formula	symmetry	theory	remark	result
Nd2Th3	#166	DFT (r2SCAN)	4f levels left out	calculated Eg 0.00 eV
FeCuAl(001)	#129	DFT (r2SCAN)	-	specific surface energy 1.83 J/m2